We ran DFT-PBE on SnTiSSe3 (P3m1) (on the lattice of SnGeSSe3) and found that its electronic density of states near the Fermi level (within about 0.2 eV) is 0.099 states/eV per atom.

When NaCl-type ScAs is calculated with DFT-PBE, the electronic density of states near the Fermi level (within about 0.2 eV) is 0.135 states/eV per atom, the Voigt–Reuss–Hill shear modulus is 53.72 GPa, the E_VRH is 133.3 GPa, the stiffness matrix element C11 is 192.1 GPa, the stiffness matrix element C12 is 32.74 GPa and the stiffness matrix element C44 is 41.06 GPa.

We ran DFT-PBE on RuCu (C2/m) (on the lattice of NiCu) and found that its electronic density of states near the Fermi level (within about 0.2 eV) is 0.732 states/eV per atom and its mean Fermi speed is 3.589 10⁵ m/s.

When Ba2TiVO6 (P4/mmm) (+3% uniaxial strain along [001]) is calculated with DFT-PBEsol, the electronic density of states near the Fermi level (within about 0.2 eV) is 0.223 states/eV per atom, the degree of spin polarisation around EF is 45.94 %, the maximum spin magnetic moment on a single atom is 0.665 μ_B, the energy relative to the unstrained structure is 6.878 meV per atom and the uniaxial stress σ (positive in tension) is 6.126 GPa.

When Cu₂MnSiTe₄ (I4̄2m) (at 4 GPa) is calculated with DFT (LDA), the electronic density of states near the Fermi level (within about 0.2 eV) is 0.235 states/eV per atom, the degree of spin polarisation around EF is 1.73 % and the maximum spin magnetic moment on a single atom is 3.693 μ_B.

When Ru₂Co₂CuAl₃ (P2/m) (+3% biaxial strain in the (001) plane) is calculated with DFT-r2SCAN, the electronic density of states near the Fermi level (within about 0.2 eV) is 0.884 states/eV per atom.

When BiFeO₃ (R3c) (-0.5% biaxial strain in the (0001) plane) is calculated with DFT-r2SCAN (remark: not the ground state), the electronic density of states near the Fermi level (within about 0.2 eV) is 0.316 states/eV per atom, the degree of spin polarisation around EF is -32.40 % and the maximum spin magnetic moment on a single atom is 3.686 μ_B. As measured, unstrained BiFeO3 (perovskite, R3c) has an ordered moment of 3.7 μB (for Fe, neutron diffraction).

We ran DFT (LDA) on cubic ReO3 (Pm-3m) (-1% uniaxial strain along [001]) (remark: doubtful) and found that its electronic density of states near the Fermi level (within about 0.2 eV) is 0.203 states/eV per atom.

We ran DFT-PBEsol on NiSc (Pm3̄m) (-3% biaxial strain in the (001) plane) (remark: doubtful: the k-mesh, or the interpolation on it, may be too coarse) and found that its electronic density of states near the Fermi level (within about 0.2 eV) is 0.643 states/eV per atom.

When ZrNiGe2 (Pmn21) (-2% biaxial strain in the (010) plane) is calculated with DFT-PBEsol, the electronic density of states near the Fermi level (within about 0.2 eV) is 0.373 states/eV per atom, the energy relative to the unstrained structure is 8.777 meV per atom and the mean biaxial stress (tension positive) is -4.329 GPa.

We ran DFT-PBE on PtInPb (Imma) (on the lattice of PtCdPb) and found that its electronic density of states near the Fermi level (within about 0.2 eV) is 0.277 states/eV per atom.

We ran DFT (LDA) on TiZrN2 (P-6m2) and found that its electronic density of states near the Fermi level (within about 0.2 eV) is 0.264 states/eV per atom.

We ran PBE+SOC on TiW (Cmmm) (+1.6% biaxial strain in the (010) plane, other dimensions held) and found that its electronic density of states near the Fermi level (within about 0.2 eV) is 1.432 states/eV per atom and its mean Fermi speed is 3.655 10⁵ m/s.

When HfReS₃Se (P3m1) (on the lattice of MoReS3Se) is calculated with vdW-DF-C09, the electronic density of states near the Fermi level (within about 0.2 eV) is 0.831 states/eV per atom.

We ran DFT-PBEsol on antiperovskite Sc₃InB (Pm3̄m) (at 12 GPa) and found that its electronic density of states near the Fermi level (within about 0.2 eV) is 1.095 states/eV per atom.

We ran DFT-PBE on IrCu₂ (P3̄m1) (-1.5% biaxial strain in the (0001) plane) and found that its electronic density of states near the Fermi level (within about 0.2 eV) is 0.654 states/eV per atom, its energy relative to the unstrained structure is 8.832 meV per atom and its mean biaxial stress (tension positive) is -7.246 GPa.

We ran revTPSS on CsCl-type IrAl (at 8 GPa) and found that its electronic density of states near the Fermi level (within about 0.2 eV) is 0.203 states/eV per atom and its mean Fermi speed is 4.238 10⁵ m/s.

When AgIn (R3̄m) is calculated with DFT-PBEsol, the electronic density of states near the Fermi level (within about 0.2 eV) is 0.335 states/eV per atom.

When TaSi2CGe2 (P3m1) (at 12 GPa) is calculated with DFT-PBEsol (remark: doubtful: the cells may differ in a second way, such as a distortion that only some of them made, so their differences needn't come from the stated change), the electronic density of states near the Fermi level (within about 0.2 eV) is 0.309 states/eV per atom.

We ran DFT-PBEsol on Pt3NiAl4 (R3) (+2% uniaxial strain along [1-100], other dimensions held) (remark: doubtful) and found that its electronic density of states near the Fermi level (within about 0.2 eV) is 0.200 states/eV per atom.

When W3Ge2Si4 (I4/mmm) (+2.25% biaxial strain in the (001) plane, other dimensions held) is calculated with DFT-PBEsol, the electronic density of states near the Fermi level (within about 0.2 eV) is 0.143 states/eV per atom, the energy relative to the unstrained structure is 21.82 meV per atom and the mean biaxial stress (tension positive) is 10.75 GPa.

We ran PW91 on MnCoO₂ (I4₁/amd) and found that its electronic density of states near the Fermi level (within about 0.2 eV) is 1.067 states/eV per atom, its degree of spin polarisation around EF is -40.95 % and its maximum spin magnetic moment on a single atom is 3.900 μ_B.

When ScTiInC (P6̄m2) is calculated with DFT-r2SCAN, the electronic density of states near the Fermi level (within about 0.2 eV) is 0.547 states/eV per atom.

When MnFePtNi (Pmmm) (+2.4% biaxial strain in the (010) plane) is calculated with DFT-PBEsol, the electronic density of states near the Fermi level (within about 0.2 eV) is 1.072 states/eV per atom, the mean Fermi speed is 2.951 10⁵ m/s, the degree of spin polarisation around EF is -42.72 % and the maximum spin magnetic moment on a single atom is 3.312 μ_B.